DFT results

formula; symmetry; system; functional; remark; result
VSi2C2Sn; P3m1, No. 156; -; PBE; -; magnetization M 0.3 μB per atom
Sn2Ge2SeS; P4mm, No. 99; -; PBE; doubtful; density of electronic states g(E) within roughly 0.2 eV on either side of the Fermi level 0.289 states/eV per atom
K2TiMoO6; P4/mmm, No. 123; at 20 gigapascals; r2SCAN; -; density of electronic states g(E) within roughly 0.2 eV on either side of the Fermi level 0.087 states/eV per atom
Fe2PtNi; Cmmm; -; r2SCAN; doubtful: it includes the strain energy of another functional's geometry; heat of formation -0.2 eV per atom
KHgCl3; Pm-3m, No. 221; in the KCdCl3 lattice; vdW-DF-cx; -; density of electronic states g(E) within roughly 0.2 eV on either side of the Fermi level 0.046 states/eV per atom
Ta3Ag3Sn2; P4mm, No. 99; -; PBE; doubtful: it includes the strain energy of another functional's geometry; heat of formation 0.1 eV per atom
TaPt2Se6; C2/m, No. 12; -; optB88-vdW; -; atomic volume 23 Å3/atom
NbMoN2; P-3m1, No. 164; (0001) biaxial strain, ε = -0.8%; PET-OMat-S (machine-learned potential); -; "ΔE vs. the undeformed cell 2.511 meV atom⁻¹; average in-plane stress (σxx + σyy)/2 (tensile > 0) -4.874 GPa"
B4SbP3; P-43m, No. 215; -; PBE; -; "unit-cell parameter a 4.731 Å; volumetric mass density 4.045 g/cm3; average nearest-neighbor distance 2.030 Å; shortest bond length from B to its first coordination sphere 2.008 Å; distance from boron to the furthest atom in its first coordination sphere 2.183 Å"
Nb2CN; Pm, No. 6; (100) biaxial strain, ε = -1%; CHGNet 0.3.0 (machine-learned potential); -; "ΔE vs. the undeformed cell 1.385 meV atom⁻¹; average in-plane stress (σxx + σyy)/2 (tensile > 0) -2.054 GPa"
ordered ZnSe0.5Te0.5; P-4m2, No. 115; (100) biaxial strain, ε = +1%; RPBE; -; "ΔE vs. the undeformed cell 1.210 meV atom⁻¹; average in-plane stress (σxx + σyy)/2 (tensile > 0) 0.880 GPa"
HfCd2; Fd-3m, No. 227; -; vdW-DF-C09; -; K0 111 GPa
cubic elpasolite K2NaCrF6; -; -; BLYP; -; calculated E_gap 2.4 eV
LaScIn6; P4/mmm, No. 123; (001) biaxial strain, ε = +3.6%; PBE; -; density of electronic states g(E) within roughly 0.2 eV on either side of the Fermi level 0.558 states/eV per atom
LaScAl2O6; P21/c; on the lattice of LuScAl2O6; PBEsol0; -; calculated smallest direct gap 5.951 eV
MnTe; P63/mmc; -1.5% biaxial strain in the (0001) plane, other dimensions held; PBEsol; -; magnetization M 0.0 μB per atom